Calculated properties

## monoclinic Bi3Cr2O12Sc [C2/c]
r²SCAN results
splitting of the top two valence bands: 0.00 eV

## Fe6Ni2Pt [C2/m]
r²SCAN results
elastic stiffness C46: 2.1 GPa